Computed values

## ZrSi₂ (space group Cmcm), Al-for-Si substitution, Si (4c), 1NN: Si, 2.39 Å
r²SCAN results
remark: not checked against measurements
formation energy relative to that of Al's most stable site (extreme Zr-rich limit, where a native defect costs no energy): 0.28 eV
formation energy relative to that of Al's most stable site (extreme Si-rich limit, where a native defect costs no energy): 0.50 eV
formation energy relative to that of Al's most stable site (chemical potentials midway between their two extremes): 0.28 eV

## TiSi₂ (space group Cmcm), Al-for-Si substitution, Si (4c), 1NN: Si, 2.38 Å
r²SCAN results
remark: not checked against measurements
formation energy relative to that of Al's most stable site (extreme Ti-rich limit, where a native defect costs no energy): 0.14 eV
formation energy relative to that of Al's most stable site (extreme Si-rich limit, where a native defect costs no energy): 0.14 eV
formation energy relative to that of Al's most stable site (chemical potentials midway between their two extremes): 0.14 eV

## WSi₂ (space group I4/mmm), Al-for-W substitution
r²SCAN results
remark: not checked against measurements
formation energy relative to that of Al's most stable site (extreme W-rich limit, where a native defect costs no energy): 7.42 eV
formation energy relative to that of Al's most stable site (extreme Si-rich limit, where a native defect costs no energy): 0.00 eV
formation energy relative to that of Al's most stable site (chemical potentials midway between their two extremes): 3.29 eV

## VSi2 (space group P6222), Al on Si's site
r²SCAN results
remark: not checked against measurements
formation energy relative to that of Al's most stable site (extreme V-rich limit, where a native defect costs no energy): 0.00 eV
formation energy relative to that of Al's most stable site (extreme Si-rich limit, where a native defect costs no energy): 1.54 eV
formation energy relative to that of Al's most stable site (chemical potentials midway between their two extremes): 0.00 eV